* NbCuZn2 (space group P4/mmm): HISS (remark: without LO-TO splitting) highest-frequency Γ mode without LO–TO splitting 229 cm⁻¹